At the optB88-vdW//r2SCAN+rVV10 level, MoCl5 adsorbed on a full inhibitor layer of diethyl disulfide (bound by Et2S2 → 2 C2H5S*; 2.7 per nm²) on pristine W(110) (A = 1.48 nm² per cell) (remark: not checked against measurements; the inhibitors move aside, over an unknown barrier) shows a molecular adsorption energy (negative if bound) of -3.58 eV. According to optB88-vdW//r2SCAN+rVV10, MoCl5 adsorbed on a full inhibitor layer of ethanol (bound by EtOH + OH* → C2H5O* + H2O; 5.9 per nm²), less one molecule per cell, on non-crystalline HfO2 with 6.7 surface OH groups per square nanometer (A = 1.19 nm² per cell) (remark: not checked against measurements; its electronic state is in doubt; one patch of a glass that a learned potential made; the adsorbed precursor has a lower state, perhaps behind a barrier) has a molecular adsorption energy (negative if bound) of -0.91 eV.